Calculated properties

## tetragonal Zn6AgMn (P4/mmm)
r2SCAN results
unscreened Drude plasma energy: 7.15 eV
minimum Drude plasma frequency over polarization directions: 6.79 eV
first (lowest) plasmon energy: 12.74 eV
−ε′/ε″ (633 nm): 0.59
solar absorptivity of the opaque material: 29 %
daylight transmission at 10 nm thickness: 19 %